{"compound": "(2×1)-reconstructed Si(100) carrying one H on every dimer atom", "system": "etch step (*Ge)(*Si)(*SiH)SiH + HCl(g) → (*Si)(*SiH)SiHCl + *GeH (HCl breaking the Si-Ge back bond; Ge in place of one of the site's Si neighbours), 1.18 nm² surface cell", "method": "transition-state theory on r²SCAN+rVV10", "remark": "this method missed its lab check on barriers; a lower path may exist", "lg(r/s⁻¹) per free surface site at 25 °C, starting from the gas at a pressure of 1 Torr": -16.7, "lg(r/s⁻¹) per free surface site at 250 °C, starting from the gas at a pressure of 1 Torr": -8.2, "lg(r/s⁻¹) per free surface site at 600 °C, starting from the gas at a pressure of 1 Torr": -3.5, "log10 of the first-order rate constant in s⁻¹ for reaction of the adsorbed reactant at 25 °C": -10.0, "log10 of the first-order rate constant in s⁻¹ for reaction of the adsorbed reactant at 250 °C": -0.6}